Calculated properties

rev-vdW-DF2 gives the reaction Rh(Me-amd)(CO)2* + O* → Rh(CH3NC(CH3)NCH2)(CO)2* + OH* on Rh(111) precovered with 10.2 O per nm² (1.57 nm² cell, Me-amd: N,N'-dimethylacetamidinate) (remark: this method missed its lab check on clean surfaces' barriers; the barrier may be too high, as the path starts above the reactants' lowest state) an E_act vs. separately adsorbed reactants of 1.28 eV.
optB88-vdW//rev-vdW-DF2 gives the elementary step WO(C2H5)Cl3* + H* → WOCl3* + C2H6* on W(110) (remark: the same calculation in rev-vdW-DF2 missed its lab check; a lower path, on which other bonds change too, may exist; the barrier may be far too high, as the path may not begin at the reactant's lowest pose) an E_act vs. separately adsorbed reactants of 1.33 eV.
rev-vdW-DF2 predicts that the reaction MoCp2Cl2* + Zn* → MoCp2Cl* + ZnCl* on Mo(110) precovered with 14.3 Zn per nm² (1.75 nm² of surface per periodic cell) (remark: this method missed its lab check on clean surfaces' barriers; the path may rise further; only an estimate, as no saddle converged) has an E_act vs. separately adsorbed reactants of 0.21 eV.
RPBE//rev-vdW-DF2 predicts that the reaction Ru(cymene)(tmm)* + O* → Ru(cyclo[C(CH(CH3)2)CHCHC(CH2)CHCH])(tmm)* + OH* on Ru(0001) precovered with 7.5 O per nm² (1.59 nm² cell, cymene: p-cymene, tmm: trimethylenemethane) has an E_act vs. separately adsorbed reactants of 1.65 eV.